{"compound": "TaPtSe5", "space_group": "Cmcm", "system": "two-dimensional (2D) nanosheet, 2-layer-thick film", "method": "r²SCAN", "average DOS within approximately ±0.2 eV of the Fermi level [states/eV per atom]": 0.213}